Simulation summary

We ran DFT-PBEsol on orthorhombic NbPtGe (Pnma) and found that its formation energy is -0.60 eV per atom. We ran vdW-DF3-opt1 on a Sc-on-Zr substitution (6-fold site) in hexagonal ZrO (P-62m) (5.56% Sc-doped) and found that its electronic DOS in a window of about ±0.4 eV centered on the Fermi energy is 0.106 states/eV per atom. When a rhombohedral WRuNiSi3(11-20) slab (R3m) (7.8 Å slab) is calculated with r2SCAN+rVV10, the calculated electronic band gap is 0.00 eV. When an O-on-S substitution (site 2 of 3) in monoclinic Sc6SeS5 (C2/m) (1 out of 20) is calculated with DFT (LDA), the electronic DOS in a window of about ±0.4 eV centered on the Fermi energy is 0.543 states/eV per atom. We ran DFT-PBEsol on a neutral Hf vacancy in trigonal Hf2TaNb3C6 (P-3m1) (supercell size: 36 atoms) and found that its electronic DOS in a window of about ±0.4 eV centered on the Fermi energy is 0.280 states/eV per atom. We ran DFT-PBEsol on monoclinic Rb2KYF6 and found that its a is 6.448 Å, its b-axis length is 6.630 Å and its c-axis length is 11.17 Å. When Pd3Au4AgSn8 (P-3m1) is calculated with SOGGA, the electronic DOS in a window of about ±0.4 eV centered on the Fermi energy is 0.377 states/eV per atom. When cubic CrMnRuSb (F-43m) is calculated with PET-OMat-S (machine-learned potential), the Hill-averaged shear modulus GH is 61.82 GPa, the E_VRH is 159.4 GPa, the elastic constant C11 is 171.2 GPa, the elastic constant C12 is 103.8 GPa, the elastic constant C44 is 92.72 GPa and the ν_VRH is 0.289. We ran DFT (r2SCAN) on a Cu-on-Ag substitution in rhombohedral Ca4AuAg2 (R-3m) (1 out of 8) and found that its a is 5.150 Å, its c-axis length is 25.24 Å, its mean dopant–neighbour distance over the 8 closest atoms is 3.099 Å and its per-atom volume change ΔV/V0 is -0.921 %. When monoclinic Li6LaCeBi4 (C2/m) is calculated with HISS, the maximum local spin moment is 1.008 Bohr magnetons. When Sb substituting for Sn in PbSnO3 (R-3) (1 in 8) is calculated with DFT-PBEsol (remark: doubtful), the substitution energy is 1.85 eV. We ran DFT-PBEsol on orthorhombic MnRh6Al5 (Cmmm) and found that its magnetic moment is 0.37 μ_B/atom. We ran DFT (r2SCAN) on a neutral Ir-on-Al antisite in Ir4Ga3Al (P4/mmm) (32-atom cell) and found that its average nearest-neighbor outward relaxation at the defect site is 0.070 Å and its maximum change in position of a host atom is 0.104 Å. We ran DFT-PBEsol on a Te-on-Sb substitution in tetragonal Ba4SbBiO (I4mm) (1 out of 5) and found that its calculated widest gap in the density of states around EF is 0.555 eV and its calculated highest occupied to lowest unoccupied eigenvalue gap is 0.000 eV. When a Ga-on-Sn substitution (site 1 of 2) in tetragonal InSn3Te4 (P4/mmm) (1 out of 12) is calculated with DFT (r2SCAN) (remark: doubtful), the substitution energy is 0.10 eV. We ran HSE12 on a neutral Co vacancy (site 1 of 3) in orthorhombic Co5Ge (Cmmm) (supercell size: 36 atoms) (remark: doubtful: the cells may be in different spin or electronic states, so their differences needn't come from the stated change) and found that its electronic DOS in a window of about ±0.4 eV centered on the Fermi energy is 0.226 states/eV per atom, its spin polarization around the Fermi energy is 0.88 %, its net spin magnetisation per cell is 51.34 Bohr magnetons and its maximum local spin moment is 2.126 Bohr magnetons.